First-principles data

We ran MACE-MPA-0 (machine-learned potential) on GeSiSn₃ (R3m) (+1.8% shear strain between [1-100] and [0001]) and found that its E_strain is 0.370 meV/atom and its shear stress is 0.221 GPa.

When F₆HgRbSc (P312) (+2.4% uniaxial strain along [11-20]) is calculated with r²SCAN, the E_strain is 0.866 meV/atom and the uniaxial stress (tension positive) is 0.641 GPa.

When Ga₂In₂SSe₃ (Pm) (-2% biaxial strain in the (001) plane) is calculated with PET-OMat-S+D3(BJ) (machine-learned potential), the E_strain is 6.317 meV/atom and the mean in-plane stress (negative in compression) is -2.037 GPa.

When Co₃HfIn₃Zn₃Zr₂ (Imm2) (+0.5% biaxial strain in the (001) plane) is calculated with r2SCAN+SOC, the E_strain is 0.268 meV/atom and the mean in-plane stress (negative in compression) is 0.542 GPa.

When As₃Ga₂In₂Sb (P3m1) (-0.8% uniaxial strain along [1-100]) is calculated with r2SCAN+D3(BJ)+SOC, the E_strain is 0.432 meV/atom and the uniaxial stress (tension positive) is -0.653 GPa.

When BaCa₄Cd (P4/mmm) (+3% biaxial strain in the (001) plane) is calculated with r2SCAN+D3(BJ)+SOC (remark: doubtful), the E_strain is 5.357 meV/atom.

When CdHgSe2 (Cm) (+1.5% biaxial strain in the (001) plane, other dimensions held) is calculated with Stillinger-Weber (force field), the E_strain is 4.620 meV/atom and the mean in-plane stress (negative in compression) is 1.722 GPa.

When PtS₄Se₂Sn₂ (C2/m) (+1% biaxial strain in the (100) plane) is calculated with r2SCAN+D3(BJ), the E_strain is 0.938 meV/atom and the mean in-plane stress (negative in compression) is 0.648 GPa.

When Na3In2GaO6 (P-31m) (+2% uniaxial strain along [0001]) is calculated with PBEsol, the E_strain is 3.073 meV/atom and the uniaxial stress (tension positive) is 4.040 GPa.

We ran LDA on CdHgZn2S4 (R3m) (-1.5% uniaxial strain along [11-20]) and found that its E_strain is 0.999 meV/atom and its uniaxial stress (tension positive) is -0.996 GPa.

We ran PBEsol on LiNaO₄SiSr (I-4) (-3% biaxial strain in the (001) plane) and found that its E_strain is 9.372 meV/atom and its mean in-plane stress (negative in compression) is -4.038 GPa.

When GaAl2PAs2 (I-4m2) (+1.2% biaxial strain in the (001) plane) is calculated with GFN1-xTB (tight binding), the E_strain is 1.721 meV/atom and the mean in-plane stress (negative in compression) is 1.032 GPa.

We ran r²SCAN on CdPb₂SnTe₄ (R3m) (+2% uniaxial strain along [0001], other dimensions held) and found that its E_strain is 1.703 meV/atom and its uniaxial stress (tension positive) is 0.727 GPa.

We ran BEEF-vdW on MgNbVO2F8 (Cm) (+1.2% uniaxial strain along [100]) and found that its E_strain is 0.177 meV/atom and its uniaxial stress (tension positive) is 0.547 GPa.

When Cl₆InLi₂Na (R3) (-0.8% biaxial strain in the (10-10) plane) is calculated with r2SCAN+D3(BJ), the E_strain is 0.454 meV/atom and the mean in-plane stress (negative in compression) is -0.430 GPa.

When Au₂Cu₂SbSn (I4mm) (+1% biaxial strain in the (001) plane) is calculated with HSE06 (remark: doubtful), the E_strain is 1.288 meV/atom.

When beta-HgS (F-43m) (+1.2% shear strain between [110] and [001]) is calculated with rMS-RPBEl, the E_strain is 0.290 meV/atom and the shear stress is 0.292 GPa.

We ran r²SCAN on theta-Al2O3 (C2/m) (+2.4% uniaxial strain along [100]) and found that its E_strain is 3.449 meV/atom and its uniaxial stress (tension positive) is 5.205 GPa.

We ran r2SCAN+D3(BJ)-ATM on Rb2TlInO4 (P2/m) (+2% biaxial strain in the (010) plane) and found that its E_strain is 6.251 meV/atom and its mean in-plane stress (negative in compression) is 3.049 GPa.

We ran SevenNet-0 (machine-learned potential) on AsLaPt (I4₁md) (+3% biaxial strain in the (110) plane, other dimensions held) and found that its E_strain is 28.19 meV/atom and its mean in-plane stress (negative in compression) is 6.041 GPa.

When Mg2PbSiSb4 (I-4) (+0.8% biaxial strain in the (001) plane) is calculated with vdW-DF2, the E_strain is 0.582 meV/atom and the mean in-plane stress (negative in compression) is 0.311 GPa.

When Hg₄Se₂Te₅Zn₃ (R3m) (+1.6% biaxial strain in the (11-20) plane) is calculated with PBEsol, the E_strain is 3.544 meV/atom and the mean in-plane stress (negative in compression) is 1.213 GPa.

When BeCd₃S₄ (P-43m) (-0.5% biaxial strain in the (001) plane) is calculated with r²SCAN, the E_strain is 0.245 meV/atom and the mean in-plane stress (negative in compression) is -0.358 GPa.

We ran r²SCAN on Al₄As₂NP (P-42m) (-1% biaxial strain in the (001) plane) and found that its E_strain is 1.850 meV/atom and its mean in-plane stress (negative in compression) is -1.630 GPa.

When β-Ag₂CdI₄ (I-42m) (-1.2% biaxial strain in the (100) plane) is calculated with OFR2, the E_strain is 0.698 meV/atom and the mean in-plane stress (negative in compression) is -0.203 GPa.

We ran MACE-MPA-0+D3(BJ) (machine-learned potential) on AgAlSe2 (P-4m2) (-1.2% biaxial strain in the (001) plane) and found that its E_strain is 1.219 meV/atom and its mean in-plane stress (negative in compression) is -0.678 GPa.

When LN-type O₃TiZn (+1.6% uniaxial strain along [1-100], other dimensions held) is calculated with PBEsol, the E_strain is 2.562 meV/atom and the uniaxial stress (tension positive) is 4.933 GPa.

We ran PBEsol on Sc2InN3 (Immm) (+1% uniaxial strain along [100]) and found that its E_strain is 1.190 meV/atom and its uniaxial stress (tension positive) is 3.454 GPa.

When MgN₂Zr (I4₁/amd) (-1% biaxial strain in the (001) plane) is calculated with MS-PBEl, the E_strain is 3.361 meV/atom and the mean in-plane stress (negative in compression) is -4.399 GPa.

When O₄SiSn (Cmmm) (+1% biaxial strain in the (010) plane) is calculated with OFR2, the E_strain is 4.637 meV/atom and the mean in-plane stress (negative in compression) is 7.027 GPa.

We ran PET-OMat-S (machine-learned potential) on AlGa₃N₄ (R3m) (-1.6% uniaxial strain along [11-20]) and found that its E_strain is 2.665 meV/atom and its uniaxial stress (tension positive) is -4.732 GPa.

We ran PBEsol on GeSi (P4₃22) (+2.4% uniaxial strain along [001], other dimensions held) and found that its E_strain is 5.177 meV/atom and its uniaxial stress (tension positive) is 3.227 GPa.